Calculated properties

## triclinic CdTcI2Cl4 (space group P-1, no. 2)
HSE06+D3 results
volume: 26.7 Å³/atom